DFT results

At the PBEsol+DMFT level, Ta3VW2C3 (P3m1) shows a maximum dynamically screened moment of a d shell in the paramagnetic state of 0.113 μ_B, a max. d-shell μ_inst of 1.781 μ_B and a quasiparticle mass renormalization of 1.074. According to OFR2, Mn2AlGe (I4mm) has a formation energy of -0.16 eV/atom. At the r2SCAN0 level, tritin tetranitride (R-3m) shows a calculated lowest direct bandgap of 1.815 eV. Experiment gives Sn3N4 (γ, spinel, Fd-3m) a band gap of 1.6 eV (direct, approximate). According to r2SCAN+rVV10, B33 NiTi (Cmcm) (-1.5% biaxial strain in (001), no Poisson relaxation) has a D(E) averaged from about 0.2 eV below to about 0.2 eV above EF of 0.467 states/eV per atom, a mean magnitude of the group velocity on the Fermi surface of 2.689 10⁵ m/s, an E_strained − E_unstrained of 6.819 meV per atom and a mean in-plane normal stress in the tension-positive convention of -5.755 GPa.